DFT results

Within r2SCAN+U, CsCoGeO₄ (Pna2₁) is found to have a formation energy of -1.68 eV/atom.
Within r2SCAN+rVV10, RbYTi₂O₆ (P4/mmm) is found to have a volume of 14.7 Å³/atom.